Calculated properties

With rev-vdW-DF2, we obtain for HN(CH₃)₂/t-MoSi₂(112) (Si-terminated) a ZPE change on adsorption of 0.08 eV, a Bader net charge Q_ads of -0.01 e, a work function change upon adsorption at one adsorbate per 1.24 nm² of -1.09 eV and a highest harmonic vibrational frequency of the adsorbate of 3307 cm^-1.
Calculations on chd adsorbed on Si-terminated Mo3Si(110) (chd: 1,3-cyclohexadiene) with rev-vdW-DF2 yield a ZPE change on adsorption of 0.02 eV, a Bader net charge Q_ads of -1.11 e, a work function change upon adsorption at one adsorbate per 1.35 nm² of -0.45 eV and a highest harmonic vibrational frequency of the adsorbate of 3045 cm^-1.
Calculations on BH₂OCH(CH₂N(CH₃)₂)(CH₃)* on Ni(111) with rev-vdW-DF2 yield a ZPE change on adsorption of -0.13 eV, a Bader net charge Q_ads of -0.15 e, a work function change upon adsorption at one adsorbate per 0.85 nm² of -1.49 eV and a highest harmonic vibrational frequency of the adsorbate of 3059 cm^-1.
Calculations on adsorbed MoO₂F on Mo(110) with rev-vdW-DF2 yield a ZPE change on adsorption of 0.01 eV, a Bader net charge Q_ads of -1.78 e, a work function change upon adsorption at one adsorbate per 1.12 nm² of 0.53 eV and a highest harmonic vibrational frequency of the adsorbate of 605 cm^-1.
With rev-vdW-DF2, we obtain for adsorbed CH₃NH₂ on Ru(10-15) a ZPE change on adsorption of 0.07 eV, a Bader net charge Q_ads of 0.12 e, a work function change upon adsorption at one adsorbate per 1.35 nm² of -0.68 eV and a highest harmonic vibrational frequency of the adsorbate of 3381 cm^-1.
With rev-vdW-DF2, we obtain for cyclo[CH(SiI3)CHCHCHCH] adsorbed on Co/Si-terminated CoSi(100) a ZPE change on adsorption of 0 eV, a Bader net charge Q_ads of -0.26 e, a work function change upon adsorption at one adsorbate per 1.17 nm² of -0.70 eV and a highest harmonic vibrational frequency of the adsorbate of 3113 cm^-1.
With rev-vdW-DF2, we obtain for CH3CCH adsorbed on Al/Rh-terminated RhAl(110) a ZPE change on adsorption of 0.06 eV, a Bader net charge Q_ads of -1.07 e, a work function change upon adsorption at one adsorbate per 1.01 nm² of -0.52 eV and a highest harmonic vibrational frequency of the adsorbate of 3005 cm^-1.
With rev-vdW-DF2, we obtain for cyclo[C(CH₂CH₃)CH₂CH₂CH₂CH]/CoSi₂(111) adsorption system (Si-terminated surface) a ZPE change on adsorption of 0.01 eV, a Bader net charge Q_ads of 0.03 e, a work function change upon adsorption at one adsorbate per 1.12 nm² of -0.59 eV and a highest harmonic vibrational frequency of the adsorbate of 3081 cm^-1.